{"compound": "NH2NH adsorbed on Ru(0001) precovered with 3.1 Me-amd per nm²", "system": "1.59 nm² cell, Me-amd: N,N'-dimethylacetamidinate", "method": "RPBE//rev-vdW-DF2", "remark": "the same calculation in rev-vdW-DF2 missed its lab check on clean surfaces", "energy of formation from NH3(g) and H2(g) [eV]": 2.37}
{"compound": "silicon carbodiimide nitride (Si2CN4)", "space_group": "Aea2", "system": "K_Si defect", "method": "r2SCAN with HSE06 band edges", "remark": "an unsure finite-size correction; the host's gap may be too narrow", "E(3+/1+) - E_VBM [eV]": 1.14, "E_CBM - E(3+/1+) [eV]": 4.64, "E(2-/3-) - E_VBM [eV]": 2.87, "E_CBM - E(2-/3-) [eV]": 2.91}
{"compound": "freestanding ZnO thin film with (0001) orientation and 7 cation layers derived from the wurtzite structure (P63mc)", "system": "2×2 cell, with 2 × (OH⁻ added on the positive face and H⁺ added on the negative face), doped with 1 Ca for Zn per 36 Å² cell, dopants in the outermost cation layer at the polarization's positive face", "method": "r2SCAN+rVV10", "remark": "not checked against measurements", "average ECN of Ca": 4.8, "average Ca bond length [angstrom]": 2.292, "average q_Bader(Ca) [e]": 1.60, "average bond vector change in regions remote from the dopants [angstrom]": 0.00}
{"compound": "amorphous In-Ga-Zn oxide (In:Ga:Zn = 1:2:1)", "system": "O atom (bonded to 2 Ga and 2 Zn; 3.65 Å from the defect) at an O vacancy with one H 3.9 Å away (charge -1; as H on metal; the missing O was bonded to 1 In, 2 Ga and 1 Zn; the metals nearest to the vacant site are Ga at 1.8 Å, In at 2.0 Å, In at 2.2 Å, Zn at 2.5 Å and In at 3.2 Å)", "method": "HSE06 on r2SCAN geometries", "remark": "such values missed their lab check; a learned potential made the glass; the structure isn't a minimum in HSE06; metals trap two of the electrons, and in HSE06 such forms are almost never as stable as charge +1; the sign means little, as η is near 1", "nuclear quadrupole coupling constant C_Q of ¹⁷O [MHz]": 3.84}
{"compound": "baddeleyite (zirconium dioxide)", "system": "(Si_Zr–Ga_Zr) defect complex, charge -1", "method": "DFT-r2SCAN", "Bader effective charge of an individual O atom at a distance of 1.0 Å from the defect center [e]": -1.48, "Bader effective charge of an individual O atom at a distance of 1.8 Å from the defect center [e]": -1.51, "Bader effective charge of an individual O atom at a distance of 2.3 Å from the defect center [e]": -1.35, "Bader effective charge of an individual O atom at a distance of 2.5 Å from the defect center [e]": -1.51, "Bader effective charge of an individual O atom at a distance of 2.6 Å from the defect center [e]": -1.36, "Bader effective charge of an individual O atom at a distance of 2.7 Å from the defect center [e]": -1.29}
{"compound": "Si40O40N18C10H14 model of amorphous SiOCN with 11 at.% hydrogen", "system": "reaction Si-O + HBr → Si-Br + H-O of one molecule with one Si-O bond, at one 1.63 Å bond picked for a low transition state, with the attacked Si bonded to 4 O, and the leaving O to 2 Si at an angle of 144° to the bond", "method": "rev-vdW-DF2 on r2SCAN+rVV10 geometries", "remark": "the same calculation in r2SCAN+rVV10 missed its lab check on reaction energies; the glass is a bond-switching model", "ΔE_r with respect to the isolated gas molecule and the empty glass host (exothermic if < 0) [eV]": -0.13}
{"compound": "ordered Mg0.25Zn0.75Se", "space_group": "P-43m", "system": "La_Mg defect, an ordered alloy", "method": "DFT-r2SCAN", "net atomic charge of La from Bader analysis, defect charge state +1 [e]": 1.84}
{"compound": "4H-SiC", "space_group": "P63mc", "system": "Cl on C's site next to Sc on Si's site, 4H polytype, charge -1, C1 symmetry, atom: the defect's Cl, with 3 Si and 1 Sc as neighbours", "method": "HSE06 at r2SCAN's lattice", "Einstein frequency along the stiffest axis (all other atoms fixed) [cm^-1]": 358}
{"compound": "silicon (Si)", "system": "(Cr_i–Sn_Si) defect complex, charge +1, spin 5/2, about C2v symmetry, nucleus: Cr with 9 Si at 2.48 to 2.78 Å and 1 Sn at 2.84 Å, part of the defect and with the most spin", "method": "DFT-HSE06", "local spin population from Voronoi analysis [electrons]": 3.994, "atomic s spin population ρ_s (PAW sphere) [electrons]": 0.033, "p contribution to the site's PAW-sphere spin magnetisation [electrons]": 0.038, "d contribution to the site's PAW-sphere spin magnetisation [electrons]": 3.734}
{"compound": "monoclinic hafnia", "space_group": "P21/c", "system": "(H_i–Ti_Hf) defect complex, net spin 1 μB at charge 0 and 0 μB at charge -1, in a metastable form at charge 0", "method": "HISS + one-dimensional multiphonon theory with HSE06 coupling", "remark": "one charge is never the lowest (negative U); a lower electronic state was found; one vibration describes it poorly; the host also self-traps holes; other routes probably dominate; such values missed their lab check badly, and real capture can be far faster", "hole-capture cross section of the -1 charge state at 300 K, direct multiphonon process [cm²]": 4.7e-19}
{"compound": "P42/nmc tetragonal ZrO2 containing 6.25% lanthanum and 6.25% niobium on the metal sites", "system": "clamped to the polar phase's (001) plane at -2% biaxial strain, in its own lowest orientation, one quasi-random Zr28La2Nb2O64 cell", "method": "DFT-r2SCAN", "remark": "the same calculation in r2SCAN+rVV10 missed its lab check", "energy relative to the polar orthorhombic Pca2_1 film [meV per formula unit]": -8.4}
{"compound": "SiO2 on Si(001) (model 2)", "system": "Si atom (bonded to 2 O at 1.61 to 1.62 Å, 1 Cl at 2.04 Å and 1 Si at 2.36 Å; bonded to the added Cl; 0.8 Å into the Si from the interface) at a regular Si-Si bond with added Cl (charge 0; spin moment 1 μB; 1.0 Å into the Si from the interface) in a stack", "method": "HSE06 ΔSCF", "remark": "atoms' shifts narrowly missed their lab check; one small model of the interface; the mean of any spin-split line; the named bond stays whole, and another breaks; the frozen core made Si's shifts 12% too large in test molecules", "binding-energy shift of the Si 2p photoemission line from its mean position in the defect-free Si interior [eV]": 2.48}